First-principles data

When tetragonal BiIn2Mg9 in P4/mmm is calculated with DFT-r2SCAN, the spectral width of the hyperbolic regime is 0.00 eV and the mean interband ε″ (800–2500 nm) is 39. We ran DFT-r2SCAN on rhombohedral Al2Ag7Ca3 in R-3m and found that its spectral width of the hyperbolic regime is 0.00 eV and its mean interband ε″ (800–2500 nm) is 44. When orthorhombic AuAg2Ca3 in Cmmm is calculated with DFT-r2SCAN, the spectral width of the hyperbolic regime is 0.00 eV and the mean interband ε″ (800–2500 nm) is 6.2. We ran DFT-r2SCAN on tetragonal In12PdLa3 in P4/mmm and found that its spectral width of the hyperbolic regime is 0.00 eV and its mean interband ε″ (800–2500 nm) is 58. We ran DFT-r2SCAN on CaPdAgGe2 in I-4m2 and found that its spectral width of the hyperbolic regime is 0.00 eV and its mean interband ε″ (800–2500 nm) is 19. When orthorhombic Al2Ga9In3 in Immm is calculated with DFT-r2SCAN, the spectral width of the hyperbolic regime is 0.00 eV and the mean interband ε″ (800–2500 nm) is 119. We ran DFT-r2SCAN on tetragonal SnCd2Sc in P4/mmm and found that its spectral width of the hyperbolic regime is 0.00 eV and its mean interband ε″ (800–2500 nm) is 31. When orthorhombic CoMnTi in Imma is calculated with DFT-r2SCAN, the spectral width of the hyperbolic regime is 0.00 eV and the mean interband ε″ (800–2500 nm) is 42. When tetragonal CuNbSc2 in P4/mmm is calculated with DFT-r2SCAN, the spectral width of the hyperbolic regime is 0.00 eV and the mean interband ε″ (800–2500 nm) is 44. We ran DFT-r2SCAN on tetragonal PtZrBa in P4/nmm and found that its spectral width of the hyperbolic regime is 0.00 eV and its mean interband ε″ (800–2500 nm) is 17. We ran DFT-r2SCAN on monoclinic NiCuSe3 in C2/m and found that its spectral width of the hyperbolic regime is 0.00 eV and its mean interband ε″ (800–2500 nm) is 35. When hexagonal Ta2YB6 in P6/mmm is calculated with DFT-r2SCAN, the spectral width of the hyperbolic regime is 0.00 eV and the mean interband ε″ (800–2500 nm) is 26. When Mg3AgAu2 in P4/mmm is calculated with DFT-r2SCAN, the spectral width of the hyperbolic regime is 0.00 eV and the mean interband ε″ (800–2500 nm) is 26. We ran DFT-r2SCAN on tetragonal Ga4Ir3NiY2 in P-4m2 and found that its spectral width of the hyperbolic regime is 0.00 eV and its mean interband ε″ (800–2500 nm) is 40. When hexagonal Bi2SnCa2 in P6_3/mmc is calculated with r2SCAN+rVV10, the spectral width of the hyperbolic regime is 0.00 eV and the mean interband ε″ (800–2500 nm) is 28. We ran DFT-r2SCAN on orthorhombic AlCu in Pnma and found that its spectral width of the hyperbolic regime is 0.00 eV and its mean interband ε″ (800–2500 nm) is 30.